1. Ni(CH3NC(CH3)NCH2) adsorbed on Ni-terminated δ-Ni2Si(100) (axes b < a < c): optB88-vdW//rev-vdW-DF2 (remark: the same calculation in rev-vdW-DF2 missed its lab check) formation energy referenced to solid Ni and gas-phase CH4, NH3 and H2 3.35 eV
2. amorphous HfO2 with 6.7 OH per nm², HfI4 adsorbed on a full inhibitor layer of aniline (bound by aniline + OH* → C6H6N* + H2O; 4.2 per nm²), less one molecule per cell,, 1.19 nm² cell: rev-vdW-DF2//r2SCAN+rVV10 (remark: not checked against measurements; one patch of a glass that a learned potential made) E_ads of the molecule (negative = bound) -0.55 eV
3. interstitial H atom near the interface of Al0.25Ga0.75N strained in-plane to GaN(0001), interface 1: Ga-face GaN(0001)/Al0.25Ga0.75N, 2.7 Å into GaN, coordination: 1 N (q = +1), 3 Ga (q = -1): HISS (remark: one site in one model; shallow levels aren't counted; its depth differs with its charge) equilibrium charge state with EF = E_VBM of GaN 1 e, stable defect charge state at EF = EC of GaN -1 e
4. α-GeTe (R3m), Co at an interstitial site, chemical potentials referenced to the elemental phases: r2SCAN+rVV10 with HSE06 band edges (remark: a lower state may be missing; not checked against measurements) E_form (EF at midgap) 1.30 eV, favoured charge state with the Fermi energy at the middle of the band gap 1 e